Calculated properties

According to HISS + transition-state theory with r2SCAN prefactors, an O vacancy in amorphous In-Ga-Zn oxide (In:Ga:Zn = 3:2:1) (mean over sites) (remark: a learned potential made the glass; not checked against measurements; leaves out hops that are too fast for the theory, which lowers the mean) has a log10 rate constant (s⁻¹) at 100 °C for the lowest-barrier vacancy migration step, q = +2 of 3.3.
At the HSE06 (relaxed in HSE06) + transition-state theory with r2SCAN prefactors level, a V_O+2H complex in a-Ga₂O₃ (averaged over sites) (remark: a learned potential made the glass; not checked against measurements) shows a log10 of the rate per second for two H on metal sites converting to one H on metal and a hydroxyl, lowest-barrier path, charge 0, at 100 °C of -3.4, a log10 of the rate per second for two H on metal sites converting to one H on metal and a hydroxyl, lowest-barrier path, charge 0, at 250 °C of 1.3 and a log10 of the rate per second for two H on metal sites converting to one H on metal and a hydroxyl, lowest-barrier path, charge 0, at 400 °C of 4.0.
According to HSE06 + transition-state theory with r2SCAN prefactors, oxygen interstitial in melt-quenched amorphous InGaZnO₄ (3 K/ps) (averaged over sites) (remark: a learned potential made the glass; not checked against measurements; it may sooner change its charge at most sites; a lower hop is often missed) has a log10 Γ for the lowest-barrier hop of the O–O bond onto a different pair of O, Γ in s⁻¹, q = 0, 100 °C of -4.6, a log10 Γ for the lowest-barrier hop of the O–O bond onto a different pair of O, Γ in s⁻¹, q = 0, 250 °C of 0.5 and a log10 Γ for the lowest-barrier hop of the O–O bond onto a different pair of O, Γ in s⁻¹, q = 0, 400 °C of 3.3.
At the DD-PBE0 + transition-state theory with r2SCAN prefactors level, an H-occupied O vacancy in amorphous In-Sn oxide with In:Sn = 5:1 (averaged over sites) (remark: a learned potential made the glass; not checked against measurements; in r2SCAN it would probably ionise first at most sites) shows a log10 k_hop(100 °C) in s⁻¹, minimum-Ea H migration between metal cations, defect charge +1 of -9.3, a log10 k_hop(250 °C) in s⁻¹, minimum-Ea H migration between metal cations, defect charge +1 of -2.8 and a log10 k_hop(400 °C) in s⁻¹, minimum-Ea H migration between metal cations, defect charge +1 of 0.7.